{"compound": "Ba2Bi2O5(100) [P2_1/c]/Sm2O2S(01-11) [P-3m1] heterostructure", "method": "r2SCAN+rVV10 with HSE06 band edges", "remark": "4f levels left out", "valence offset (film less substrate) [eV]": -0.209, "conduction offset (film less substrate) [eV]": -1.41}
{"compound": "CdAs2O6(10-10) [P-31m]/Mg2SiO4(010) [Pnma] heterostructure, lattice match 2", "method": "r2SCAN+rVV10 with HSE06 band edges", "valence offset (film less substrate) [eV]": 0.301, "conduction offset (film less substrate) [eV]": -2.26}
{"compound": "TlBiS2(10-14) [R-3m]/PbS(110) [Fm-3m] heterostructure, lattice match 4", "method": "r2SCAN+rVV10 with HSE06 band edges", "valence offset (film less substrate) [eV]": 0.0171, "conduction offset (film less substrate) [eV]": -0.0296}
{"compound": "LiF(100) [Fm-3m]/Si(100) [Fd-3m] heterostructure", "method": "r2SCAN+rVV10 with HSE06 band edges", "valence offset (film less substrate) [eV]": -4.70, "conduction offset (film less substrate) [eV]": 6.03}
{"compound": "BeSe(110) [F-43m]/GdTaO4(001) [P2/c] heterostructure", "method": "r2SCAN+rVV10 with HSE06 band edges", "remark": "4f levels left out", "valence offset (film less substrate) [eV]": 2.53, "conduction offset (film less substrate) [eV]": 0.262}
{"compound": "La2Hf2O7(110) [Fd-3m]/CuAlSe2(110) [I-42d] heterostructure", "method": "r2SCAN+rVV10 with HSE06 band edges", "valence offset (film less substrate) [eV]": -2.31, "conduction offset (film less substrate) [eV]": 1.29}
{"compound": "Ba2ZnN2(001) [I4/mmm]/ZnAl2Te4(100) [I-4] heterostructure", "method": "r2SCAN+rVV10 with HSE06 band edges", "valence offset (film less substrate) [eV]": 1.25, "conduction offset (film less substrate) [eV]": 0.241}
{"compound": "CdS(11-20) [P6_3mc]/NbO2(101) [I4_1/a] heterostructure", "method": "r2SCAN+rVV10 with HSE06 band edges", "valence offset (film less substrate) [eV]": -1.47, "conduction offset (film less substrate) [eV]": -0.798}
{"compound": "TiS2(0001) [P-3m1]/AlAsO4(0001) [P3_121] heterostructure", "method": "r2SCAN+rVV10 with HSE06 band edges", "valence offset (film less substrate) [eV]": 2.94, "conduction offset (film less substrate) [eV]": -2.68}
{"compound": "Pbca PdS2(001) on C2/m As2Te3(001)", "method": "r2SCAN+rVV10 with HSE06 band edges", "valence offset (film less substrate) [eV]": -0.328, "conduction offset (film less substrate) [eV]": -0.0878}
{"compound": "CsBr(110) [Pm-3m]/SrN6(011) [Fddd] heterostructure", "method": "r2SCAN+rVV10 with HSE06 band edges", "valence offset (film less substrate) [eV]": -0.228, "conduction offset (film less substrate) [eV]": 0.424}
{"compound": "CaSnF6(01-12) [R-3]/ZnO(11-20) [P6_3mc] heterostructure", "method": "r2SCAN+rVV10 with HSE06 band edges", "valence offset (film less substrate) [eV]": -3.31, "conduction offset (film less substrate) [eV]": 2.14}
{"compound": "AlInAs2(001) [P-4m2] [zincblende (100)]/Sr2TiO4(001) [I4/mmm] heterostructure", "method": "r2SCAN+rVV10 with HSE06 band edges", "valence offset (film less substrate) [eV]": 2.27, "conduction offset (film less substrate) [eV]": 0.132}
{"compound": "Ge(100) [Fd-3m]/BiCuS2(001) [Pnma] heterostructure", "method": "r2SCAN+rVV10 with HSE06 band edges", "valence offset (film less substrate) [eV]": 1.16, "conduction offset (film less substrate) [eV]": 0.629}
{"compound": "NaF(100) [Fm-3m]/OsAs2(101) [Pnnm] heterostructure", "method": "r2SCAN+rVV10 with HSE06 band edges", "valence offset (film less substrate) [eV]": -4.77, "conduction offset (film less substrate) [eV]": 2.81}
{"compound": "WSe2(0001) [P6_3/mmc]/KAs(010) [P2_12_12_1] heterostructure", "method": "r2SCAN+rVV10 with HSE06 band edges", "valence offset (film less substrate) [eV]": -0.998, "conduction offset (film less substrate) [eV]": -0.928}
{"compound": "Cu2MgSiSe4(010) [Pmn2_1]/Ca2AsI(0001) [R-3m] heterostructure", "method": "r2SCAN+rVV10 with HSE06 band edges", "valence offset (film less substrate) [eV]": -0.310, "conduction offset (film less substrate) [eV]": -0.298}
{"compound": "GaS(0001) [P6_3/mmc]/Si(110) [Fd-3m] heterostructure", "method": "r2SCAN+rVV10 with HSE06 band edges", "valence offset (film less substrate) [eV]": -0.787, "conduction offset (film less substrate) [eV]": 0.375}
{"compound": "CuGaO2(01-12) [R-3m]/PbF2(110) [Fm-3m] heterostructure", "method": "r2SCAN+rVV10 with HSE06 band edges", "valence offset (film less substrate) [eV]": 2.77, "conduction offset (film less substrate) [eV]": -0.217}
{"compound": "Pmn21 Te2SO7(010) on P42/mnm SnO2(101), fit 2", "method": "r2SCAN+rVV10 with HSE06 band edges", "valence offset (film less substrate) [eV]": -1.54, "conduction offset (film less substrate) [eV]": 0.435}
{"compound": "Si(100) [Fd-3m]/MoS2(0001) [P6_3/mmc] heterostructure", "method": "r2SCAN+rVV10 with HSE06 band edges", "valence offset (film less substrate) [eV]": 0.261, "conduction offset (film less substrate) [eV]": -0.0697}
{"compound": "CoAsS(010) [Pca2_1]/LaCuO2(01-12) [R-3m] heterostructure", "method": "r2SCAN+rVV10 with HSE06 band edges", "valence offset (film less substrate) [eV]": 0.323, "conduction offset (film less substrate) [eV]": -1.71}
{"compound": "LaSeF(10-10) [P6_3/mmc]/Sc2O2S(0001) [P6_3/mmc] heterostructure", "method": "r2SCAN+rVV10 with HSE06 band edges", "valence offset (film less substrate) [eV]": 0.430, "conduction offset (film less substrate) [eV]": -0.365}
{"compound": "Ba5Nb4O15(0001) [P-3m1]/MoSe2(0001) [P6_3/mmc] heterostructure", "method": "r2SCAN+rVV10 with HSE06 band edges", "valence offset (film less substrate) [eV]": -0.923, "conduction offset (film less substrate) [eV]": 1.78}